Computed values

At the r2SCAN+rVV10 level, OH-terminated α-quartz SiO2(0001) (9.7 geminal OH per nm²) after uptake of 5.6 HF per nm² (A = 1.44 nm² per surface cell) shows an E_v of the slab relative to E_vac of -8.09 eV and a conduction band minimum of the slab relative to vacuum of -1.85 eV.
At the harmonic transition-state theory on r2SCAN+rVV10//rev-vdW-DF2 level, the reaction TiCpCl* → TiCl* + (Cp)* on Si-terminated C49-TiSi2(021) (axes a < c < b) (remark: the same calculation in rev-vdW-DF2 missed its lab check on barriers; the surface itself rearranges; the barrier may be far too high, as the path may not begin at the reactant's lowest pose; DFT didn't follow the whole path) shows a log₁₀ of the forward rate constant k_f (s⁻¹) at 200 °C of -1.1, a log₁₀ of the forward rate constant k_f (s⁻¹) at 300 °C of 1.5 and a log₁₀ of the forward rate constant k_f (s⁻¹) at 400 °C of 3.4.
At the rev-vdW-DF2 level, CH3CHOH adsorbed on Ir(111) shows a q_ads (Bader) of -0.05 e, a change in work function due to adsorption of one adsorbate per 1.03 nm² of -0.75 eV and a highest-frequency harmonic mode of the adsorbate of 3505 cm^-1.
According to PBE0-D3(BJ)/SMD//B3LYP-D4, the cleavage of the Si–N bond in the silicon nitride model cluster Si(NH2)2F-NHSiH3 by aqueous HF2⁻ in the presence of NH4⁺ (with 3 extra water molecules treated explicitly, 1 mol L⁻¹ preassembled etchant, via an associative pathway) (remark: this method missed its lab check; probably overstates the barrier, as another protonated group would leave first; another path, with a much lower barrier, may be taken instead; ωB97M-V's Si-N barriers are far below those from measured etch rates) has a Δ‡G at 25 °C (greatest increase from the reactants or any preceding local minimum) of 56.6 kJ/mol and a log10 k (Eyring, per bond, k in s⁻¹, 25 °C, 1 M preassociated etchant) of 2.9.
According to transition-state theory on r2SCAN+rVV10, ethanol adsorbed on amorphous HfO2 with 6.7 OH/nm² (slab cell with a surface area of 1.19 nm²) (remark: not checked against measurements; one patch of a glass that a learned potential made) has an Arrhenius activation energy E_a,des for desorption of the intact molecule, T = 250 °C of 1.10 eV, a log10(ν_des / s⁻¹) for desorption of the intact molecule at 250 °C of 17.5, a 150 °C rate constant for desorption as the intact molecule, as log10(k/s⁻¹) of 4.4, a 250 °C rate constant for desorption as the intact molecule, as log10(k/s⁻¹) of 7.0, a 350 °C rate constant for desorption as the intact molecule, as log10(k/s⁻¹) of 8.6 and a 450 °C rate constant for desorption as the intact molecule, as log10(k/s⁻¹) of 9.8.
According to r2SCAN+rVV10, the removal of one surface atom as SiCl2(g) on Si(100) slab with Cl surface coverage of 1.7 atoms per square nanometre, built from the bare p(2×2) surface with buckled dimers (A = 1.18 nm² per surface cell) (remark: not checked against measurements; an upper bound) has an energy cost of removal at the easiest site found, with any ligands abstracted from the surface of 5.39 eV.
According to ωB97M-V on a saddle from the learned potential OrbMol-v2, the gas-phase reaction Si(OCH3)3(CH2CH2CH3) + SiH(NH2)3 → SiH(OCH3)2(CH2CH2CH3) + Si(NH2)3(OCH3) (second reactant: a molecular model of a hydride on nitride; surface modeled: silicon nitride) (remark: not checked against measurements; DFT didn't confirm this saddle) has a saddle-point electronic energy on the singlet PES relative to the reactant asymptote of 67.2 kJ/mol.
At the rev-vdW-DF2 on r2SCAN+rVV10 geometries level, the reaction Si-N + HF → Si-F + H-N of one molecule with one Si-N bond in a-Si4O5N2 (one representative scissile bond of 1.73 Å making angles of 131° and 131° at N, first shells: 2 O and 2 N around the attacked Si, 3 Si around the leaving N) (remark: not checked against measurements; a learned potential made the glass) shows a pre-reactive complex energy relative to the separated reactants (free molecule and empty glass) of -0.43 eV.
According to HISS + one-dimensional multiphonon theory with HSE06 coupling, a vacancy on the Si sublattice in sinoite (Si2N2O) (total magnetization (μB): 0 for q = 0, 1 for q = -1, metastable minimum for q = -1) (remark: one charge is never the lowest (negative U); such values missed their lab check badly, and real capture can be far faster) has an electron capture cross section by direct multiphonon emission at 300 K for the defect in charge state 0 of 8.2e-24 cm².
According to r2SCAN-D4//ωB97X-D3(BJ), gaseous VS (name: vanadium monosulfide) (remark: not checked against measurements; a ground state's spin is unsure) has an EA_ad of 1.11 eV and a vertical detachment energy (VDE) of the anion of 1.13 eV.
At the transition-state theory on rev-vdW-DF2//r2SCAN+rVV10 level, the reaction Hf(NMe2)4 → C8H23HfN4* + H* (by C-H scission; Hf(NMe2)4 = tetrakis(dimethylamido)hafnium) at a full inhibitor layer of 3-hexyne (bound by hexyne → C6H9* + ½ H2; 3.0 per nm²) on bare Pt(111) (1.67 nm² cell, gas at 10 Pa) (remark: not checked against measurements; with estimated vibrations) shows an Arrhenius activation energy for reaction from the adsorbed state (250 °C) of 1.34 eV, a decadic logarithm of the rate coefficient in s⁻¹ for reaction out of the adsorbed state at 250 °C of -3.7 and a log10 of the fraction of impinging molecules that react at 250 °C of -17.6.
According to HSE06 (relaxed in HSE06), interstitial O in amorphous In-Zn oxide (In:Zn = 1:2) (at a site where it rests at charge 0 as a peroxide ion, with O bonded to Zn at 1.99 Å, In at 2.13 Å, Zn at 2.45 Å, and O bonded to Zn at 2.08 Å, In at 2.30 Å, In at 2.31 Å, Fermi level at the conduction band minimum, against ½O2) (remark: a learned potential made the glass; not checked against measurements, and a related check on crystals missed; one site in one model; includes a lasting rearrangement of the glass) has an E_form, charge state -2 of -0.80 eV.
At the r2SCAN with semicore states level, an O atom (bonded to 4 In at 2.09 to 2.19 Å) in amorphous In-Zn oxide (In:Zn = 5:1) (defect-free, quenched sample 2) (remark: such values missed their lab check; a learned potential made the glass) shows a C_Q(¹⁷O) of 1.63 MHz.
At the optB88-vdW//rev-vdW-DF2 level, MoO(CH3) adsorbed on the Mo(110) surface (remark: the same calculation in rev-vdW-DF2 missed its lab check) shows an energy of formation from Mo(s), CH4(g), H2O(g) and H2(g) of -0.66 eV.
According to r2SCAN on r2SCAN+rVV10 geometries, a surface O atom (bonded to 2 Al, and to Ti of the adsorbate; accepting an H bond from O; level with the adsorbate-free surface's top heavy atom) beside the adsorbed product of the step O-H* + O-TiCl3* → (O)2TiCl2* + HCl (earlier: TiCl4 binds at O-H and loses Cl as HCl) on hydroxylated alpha-phase Al2O3 (0001) with 15.3 × 10¹⁴ bridging OH groups per cm² (θ = 0.73 nm⁻²) (remark: the product may have lower forms) has a Bader charge on O in the ground state of -1.36 e and a Bader charge of O with the core hole (hole charge included) of -0.84 e.
At the harmonic transition-state theory on r2SCAN+rVV10//rev-vdW-DF2 level, the reaction C6H6* → cyclo[CCHCHCHCHCH]* + H* on Al-terminated γ-TiAl(110) (remark: the same calculation in rev-vdW-DF2 missed its lab check on barriers; the slab's lower magnetic state isn't used) shows a log₁₀ of the forward rate constant k_f (s⁻¹) at 200 °C of -1.0, a log₁₀ of the forward rate constant k_f (s⁻¹) at 300 °C of 1.4, a log₁₀ of the forward rate constant k_f (s⁻¹) at 400 °C of 3.0, a base-10 logarithm of the per-site reverse rate constant in s⁻¹ at 300 °C and unit coverages of 2.8 and a log10 of the reaction probability per gas-surface collision at 300 °C of -9.7.